{"compound": "MnB2", "space_group": "P6/mmm", "system": "+0.8% biaxial strain in the (0001) plane", "method": "r2SCAN meta-GGA", "net magnetic moment μ [Bohr magnetons per atom]": 0.0, "experimental value": "unstrained MnB2 (AlB2 type, P6/mmm): saturation moment per atom 0.0833 μB (bulk magnetic measurements)"}
{"compound": "Cr3MnSi4", "space_group": "R3, No. 146", "system": "(0001) in-plane biaxial strain of -0.8%", "method": "DFT (PBE)", "remark": "doubtful", "net magnetic moment μ [Bohr magnetons per atom]": 0.3}
{"compound": "DyLaRu6C4", "space_group": "P6/mmm", "system": "+2.4% biaxial strain in the (11-20) plane", "method": "r2SCAN meta-GGA", "net magnetic moment μ [Bohr magnetons per atom]": 0.4}
{"compound": "CaLu2CrO6", "space_group": "R-3", "system": "on the lattice of CaLa2CrO6", "method": "DFT (PBEsol)", "net magnetic moment μ [Bohr magnetons per atom]": 0.2}
{"compound": "FeCo2NiB2", "space_group": "Cm", "system": "+1.2% shear strain between [010] and [100]", "method": "DFT (PBEsol)", "net magnetic moment μ [Bohr magnetons per atom]": 0.6}
{"compound": "Li2NiW2O8", "space_group": "P-1, No. 2", "system": "(010) in-plane biaxial strain of -1%", "method": "mBJ", "net magnetic moment μ [Bohr magnetons per atom]": 0.2}
{"compound": "Co2PdMn", "space_group": "P21/m", "method": "DFT (PBEsol)", "net magnetic moment μ [Bohr magnetons per atom]": 0.6}
{"compound": "KMn4F13", "space_group": "I-4", "method": "r2SCAN meta-GGA", "net magnetic moment μ [Bohr magnetons per atom]": 0.9}
{"compound": "InVTe4", "space_group": "P2_1/m, No. 11", "system": "FM spin arrangement", "method": "DFT-LDA", "net magnetic moment μ [Bohr magnetons per atom]": 0.2}
{"compound": "Ba2RuTaO6", "space_group": "P4/mmm", "system": "+1% biaxial strain in the (001) plane", "method": "DFT (PBE)", "net magnetic moment μ [Bohr magnetons per atom]": 0.1}
{"compound": "ordered Ba0.5Sr0.5MnO3", "space_group": "P-6m2, No. 187", "system": "FM spin arrangement", "method": "DFT (PBEsol)", "net magnetic moment μ [Bohr magnetons per atom]": 0.6}
{"compound": "Li14Fe2O9", "space_group": "P1", "method": "r2SCAN meta-GGA", "net magnetic moment μ [Bohr magnetons per atom]": 0.3}
{"compound": "CoZnO2", "space_group": "P3m1, No. 156", "system": "(0001) in-plane biaxial strain of +0.75%", "method": "DFT (PBE)", "remark": "not the ground state", "net magnetic moment μ [Bohr magnetons per atom]": 0.8}
{"compound": "RhCo", "space_group": "R-3m", "system": "at 1.5 GPa", "method": "DFT (PBEsol)", "net magnetic moment μ [Bohr magnetons per atom]": 1.1}
{"compound": "Fe5Co3Ni2", "space_group": "Cmmm", "method": "DFT-LDA", "net magnetic moment μ [Bohr magnetons per atom]": 2.0}
{"compound": "W6PtCo", "space_group": "Pm-3, No. 200", "method": "DFT (PBEsol)", "net magnetic moment μ [Bohr magnetons per atom]": 0.2}
{"compound": "L12 Ni3Pt", "space_group": "Pm-3m, No. 221", "method": "DFT (PBE)", "net magnetic moment μ [Bohr magnetons per atom]": 0.6, "experimental value": "saturation moment per atom 0.38 μB (Cu3Au type (L1_2), ordered, annealed, ordered; extrapolated to 0 K)"}
{"compound": "NiHfO3", "space_group": "R3c", "system": "on the lattice of NiTiO3", "method": "revPBE", "net magnetic moment μ [Bohr magnetons per atom]": 0.0}
{"compound": "Ir3Co7", "space_group": "P3m1, No. 156", "system": "under 5 GPa", "method": "DFT-LDA", "net magnetic moment μ [Bohr magnetons per atom]": 1.1}
{"compound": "YV2CoH6", "space_group": "Amm2, No. 38", "method": "PBEsol+U", "net magnetic moment μ [Bohr magnetons per atom]": 0.1}
{"compound": "MoMnN", "space_group": "I-4m2, No. 119", "method": "r2SCAN meta-GGA", "remark": "doubtful", "net magnetic moment μ [Bohr magnetons per atom]": 0.7}
{"compound": "MnFePd3Co3", "space_group": "P2/m", "method": "DFT (PBEsol)", "net magnetic moment μ [Bohr magnetons per atom]": 1.5}
{"compound": "Ta3Cr3N4", "space_group": "P4mm, No. 99", "system": "in the Ta3W3N4 lattice", "method": "LAK", "net magnetic moment μ [Bohr magnetons per atom]": 0.7}
{"compound": "CuGaO2 (copper gallium oxide)", "space_group": "P3m1, No. 156", "system": "(0001) in-plane biaxial strain of +1%", "method": "PBE+D3(BJ)", "net magnetic moment μ [Bohr magnetons per atom]": 0.0}
{"compound": "CrPO2S2", "space_group": "Cmmm, No. 65", "method": "DFT-LDA", "net magnetic moment μ [Bohr magnetons per atom]": 0.5}
{"compound": "TaCoMo", "space_group": "P3m1, No. 156", "method": "RPBE", "net magnetic moment μ [Bohr magnetons per atom]": 0.7}
{"compound": "Mn2P2S3Se3", "space_group": "Cm", "system": "-0.5% biaxial strain in the (001) plane", "method": "rev-vdW-DF2", "net magnetic moment μ [Bohr magnetons per atom]": 0.0}
{"compound": "Co5Cu", "space_group": "P-62m, No. 189", "system": "uniaxial strain ∥ [1-100]: +1.2%", "method": "vdW-DF2", "net magnetic moment μ [Bohr magnetons per atom]": 1.3}
{"compound": "AgCrSeTe", "space_group": "R3m, No. 160", "system": "under 2 GPa", "method": "RPBE", "net magnetic moment μ [Bohr magnetons per atom]": 0.8}
{"compound": "CuIn2GeO6", "space_group": "P-6m2, No. 187", "system": "+3% biaxial strain in (11-20), no Poisson relaxation", "method": "PBEsol+D3(BJ)", "net magnetic moment μ [Bohr magnetons per atom]": 0.1}
{"compound": "GdGaAl2O6", "space_group": "R3", "system": "on the lattice of InGaAl2O6", "method": "DFT (PBE)", "net magnetic moment μ [Bohr magnetons per atom]": 0.7}
{"compound": "L11 NiCu", "space_group": "R-3m, No. 166", "system": "under 1.5 GPa", "method": "DFT (PBE)", "remark": "doubtful", "net magnetic moment μ [Bohr magnetons per atom]": 0.1}